{"formula": "α-cristobalite SiO2(101) with 4.9 single silanols per nm²", "case": "loss peak (mostly the O-H stretch of OH bonded to Ta; the higher in wavenumber of 2 such) in the infrared difference spectrum (after less before, reacting groups only, field normal to the surface, 20 cm-1 line width) of the step Ta-O-H* + HfCl4 → Ta-O-HfCl3* + HCl (earlier: TaCl5 binds at O-H and loses Cl as HCl, then H2O replaces the grafted group's Cl with OH, releasing HCl (four times)), 1.6 nm² cell", "xc": "r2SCAN+rVV10", "remark": "not checked against measurements; the product may have lower forms", "IIR lost per cell (one line of equal height) [km/mol]": 29}